First-principles data

Task: estimate the SevenNet-0 (machine-learned potential) result for tetragonal ordered Sc0.5Ga0.5N in P4/mmm (at 12 gigapascals).
Answer: atomic volume 10.2 Å^3/atom

Task: estimate the DFT-r2SCAN result for NaBiS2 in R-3m.
Answer: atomic volume 23.9 Å^3/atom

Q: What does MACE-MPA-0+D3(BJ) (machine-learned potential) give for trigonal ordered Mg0.25Cd0.5Zn0.25S in P3m1?
A: The bulk modulus K is 60 GPa.

Task: estimate the DFT-PBEsol result for orthorhombic NiIrSi2 in Pmm2 ((001)-plane biaxial strain: -1%).
Answer: density of electronic states g(E) within roughly 0.2 eV on either side of the Fermi level 0.280 states/eV per atom, average electron speed at the Fermi level 5.473 10⁵ m/s, strain energy per atom 2.724 meV atom⁻¹ and ⟨σ∥⟩ (tension positive) -3.634 GPa